When Cu<sub>2</sub>P [Fm-3m, #225] is calculated with DFT-r2SCAN, the average QTAIM atomic volume of Cu is 11.9 Å^3 and the average QTAIM atomic volume of P is 16.6 Å^3.
When Zr3Al2 [P4/mbm] is calculated with DFT-r2SCAN, the average QTAIM atomic volume of Zr is 19.1 Å^3 and the average QTAIM atomic volume of Al is 22.8 Å^3.
We ran DFT-r2SCAN on ScPdAl [P-62m, #189] and found that its average QTAIM atomic volume of Sc is 11.1 Å^3, its average QTAIM atomic volume of Pd is 28.2 Å^3 and its average QTAIM atomic volume of Al is 13.1 Å^3.
We ran DFT-r2SCAN on Pt4GaSi [P4/mmm] and found that its average QTAIM atomic volume of Pt is 19.5 Å^3, its average QTAIM atomic volume of Ga is 9.6 Å^3 and its average QTAIM atomic volume of Si is 7.5 Å^3.
When AgInHfTe<sub>3</sub> [P2<sub>1</sub>/m, #11] is calculated with r2SCAN+rVV10, the average QTAIM atomic volume of Ag is 20.2 Å^3, the average QTAIM atomic volume of In is 28.5 Å^3, the average QTAIM atomic volume of Hf is 15.1 Å^3 and the average QTAIM atomic volume of Te is 36.8 Å^3.
When AuZn<sub>4</sub>Ga [Imma, #74] is calculated with DFT-r2SCAN, the average QTAIM atomic volume of Au is 21.2 Å^3, the average QTAIM atomic volume of Zn is 13.7 Å^3 and the average QTAIM atomic volume of Ga is 16.9 Å^3.
When YAu8In2 [C2/m] is calculated with DFT-r2SCAN, the average QTAIM atomic volume of Y is 13.4 Å^3, the average QTAIM atomic volume of Au is 20.5 Å^3 and the average QTAIM atomic volume of In is 16.3 Å^3.
When Ca<sub>5</sub>Bi<sub>6</sub>O<sub>8</sub>Cl<sub>12</sub> [Immm, #71] is calculated with DFT-r2SCAN, the average QTAIM atomic volume of Ca is 13.0 Å^3, the average QTAIM atomic volume of Bi is 19.7 Å^3, the average QTAIM atomic volume of O is 12.7 Å^3 and the average QTAIM atomic volume of Cl is 31.9 Å^3.